Q: What does PBEsol give for the band of the bend of GeH bonded to three Si (2 modes per cell) at the reacting site after the step H2O(g) → OH* + H* (at neighbouring atoms of two dimers in one row (bare Ge and bare Ge)) on silicon (001) (clean, 2x1 reconstruction) (2.4 nm² cell) (remark: the product may have lower forms)?
A: The mean harmonic wavenumber weighted by IR intensity is 533 cm⁻¹.

Task: estimate the r2SCAN+rVV10 result for the band of the bend of OH bonded to Si (the 2nd highest in wavenumber of 3 such; one mode per cell) at the reacting site before the step O-H* + SiMe3(OMe) → O-SiMe2(OMe)* + CH4 on a-SiO2 (4.1 OH/nm²) (1.5 nm² cell) (remark: such values missed their lab check in r2SCAN+rVV10; one small patch, and a learned potential made the glass).
Answer: harmonic frequency 919 cm⁻¹